First-principles data

compound	case	theory	remark	log10 of the uptake rate on TiN(100) over that on Al2O3 (150 °C)
TiN(100) (bare) versus OH-terminated a-Al<sub>2</sub>O<sub>3</sub> at 7.2 per nm²	initial uptake of bis(ethylbenzene)molybdenum after the inhibitor butanal (100 Pa; a layer with a one-molecule gap in each cell wherever it stays), 10 Pa precursor partial pressure	transition-state theory on r²SCAN+rVV10 (no better than guessing on published processes)	this method missed its lab check on sticking probabilities; first steps on ideal surfaces, not a film's selectivity; one patch of a glass that a learned potential made; the slab has a lower form; this approach missed its lab check on selectivity; uptake on Al2O3 is rough; uptake on TiN(100) is rough	-8.0